{"compound": "orthorhombic ErMnSi", "space_group": "Pnma", "method": "DFT-r2SCAN", "volume [Å3/atom]": 18.5}